[r2SCAN+rVV10] parallel bilayer of GaSe-type AlSe on GaSe sliding from AbbA BccB to AbbA CaaC stacking, stacking sequence read from the bottom up, capital letters denote anions, lattice-matched by strain (remark: not checked against measurements; the shear stress is rough): peak interlayer shear stress (out of AbbA CaaC stacking) = 242 MPa
[r2SCAN+rVV10] bilayer of GaSe-type Ga2SSe (S-Ga-Ga-Se from the bottom) on GaSe sliding from AbbA BccB to AbbA CaaC stacking, stacking sequence read from the bottom up, capital letters denote anions, lattice-matched by strain (remark: not checked against measurements; the shear stress is rough): peak interlayer shear stress (out of AbbA BccB stacking) = 295 MPa
[rev-vdW-DF2] bilayer of α-In2Se3-type In2S3 (fourfold side down) sliding from AbBcA BcCaB to AbBcA CaAbC stacking, stacking listed bottom to top, anions in uppercase (remark: not checked against measurements; rough, as the gap is nearly or fully closed; a layer's own planes slip at some shifts, so it may keep its form only by symmetry): peak interlayer shear stress (out of AbBcA BcCaB stacking) = 398 MPa
[r2SCAN+rVV10] 0°-aligned GaSe bilayer with one layer shifting laterally from AbbA BccB to AbbA CaaC registry, vertical pressure Pz = 1 GPa, site labels in bottom-up order, uppercase anions (remark: not checked against measurements; the shear stress is rough): maximum lateral force per unit area during interlayer sliding = 429 MPa
[optB86b-vdW] a bilayer of α-In2Se3-type Ga2S3 (fourfold side down) on α-In2Se3-type Ga2S3 (fourfold side up) sliding from AcBbA BcCaB to AcBbA CaAbC stacking, sites lettered from the bottom, anions in capitals (remark: not checked against measurements): maximum lateral force per unit area during interlayer sliding = 307 MPa